Computed values

When NiAs-type magnesium sulfide is calculated with HSE06, the computed least direct gap is 4.69 eV, the density is 2.66 g/cm³ and the energy above competing phases is 28 meV/atom. Experiment gives MgS (cubic, Fm-3m) a density of 2.68 g/cm³ (theoretical density).
We ran HSEsol on Bi₂MgCd₂I₃Br₉ (P31m, trigonal) and found that its magnetic moment is 0.00 μB/atom.
When Mg₉Sb₂AsN₃ (P4/mmm, tetragonal) is calculated with r2SCAN+rVV10, the shear modulus is 73 GPa and the Young's modulus is 172 GPa.
We ran r2SCAN on the (110) surface of Sr3NTe (Pm-3m) and found that its surface energy is 0.25 J/m2.